amorphous Si3N4 with 4.3 F and 4.3 NH per nm², aniline adsorbed, 1.16 nm² cell | r2SCAN+rVV10 (remark: one patch of a glass that a learned potential made; the slab has a lower form) | minimum N(molecule)–Si(surface) distance 2.12 Å | minimum H(molecule)–N(surface) distance 2.03 Å | Δd$_{max}$(N–C)/d$_0$ upon adsorption 3 % | Q$_{Bader}$(adsorbate) 0.05 e
clean (111) face of CoSi$_2$ exposing a Si-Co-Si triple layer, tetrakis(dimethylamido)hafnium adsorbed, 1.10 nm² surface unit cell | r2SCAN+rVV10 | minimum N(molecule)–Si(surface) distance 1.87 Å | minimum Hf(molecule)–Si(surface) distance 2.85 Å | Δd$_{max}$(Hf–N)/d$_0$ upon adsorption 13 % | Q$_{Bader}$(adsorbate) -0.68 e